Calculations on a titanium substitutional on scandium in MgLaSc₂Pd₄ intermetallic (R3̄m) (1 out of 8) with HSE06 yield a DOS near EF (about ±0.4 eV) of 0.550 states/eV per atom.